At the CCSD(T) with measured sublimation enthalpies and rev-vdW-DF2's formation energy of the solid level, the 1:2:7 reaction of gaseous WO2Cl2, SiCl4 and H2 yielding one formula unit of solid WSi2 plus 10 HCl(g) and 2 H2O(g) shows a reaction enthalpy at 298 K of 5.17 eV.
At the ωB97M-V with measured sublimation enthalpies and rev-vdW-DF2's formation energy of the solid level, the reaction 2 Ru(Me-amd)2(CO)2(g) + Si3H8(g) → Ru2Si3(s) + 4 CH3NCCH2(g) + 4 HCN(g) + 4 CO(g) + 10 H2(g) (Me-amd: N,N'-dimethylacetamidinate) (remark: this method missed its lab check) shows a reaction enthalpy at 298 K of 9.86 eV.
At the CCSD(T) with measured sublimation enthalpies and rev-vdW-DF2's formation energy of the solid level, the reaction Ti(N(CH3)2)3Cp(g) + 33/8 SiH2Cl2(g) → TiSi(s) + 2 SiHCl3(g) + 3 CH3NCH2(g) + 9/8 SiCl2(g) + 5/2 C2H4(g) + 17/8 H2(g) shows a reaction enthalpy at 298 K of 5.32 eV.
According to ωB97M-V with measured sublimation enthalpies, the reaction Ir(acac)3(g) + 3/4 B2H6(g) → Ir(s) + 3/2 BH2OC(CH3)(CHC(CH3)(O))(g) + 3 C2H4(g) + 3/2 CO2(g) (acac: acetylacetonate) (remark: this method missed its lab check) has a reaction enthalpy at 298 K of -0.68 eV.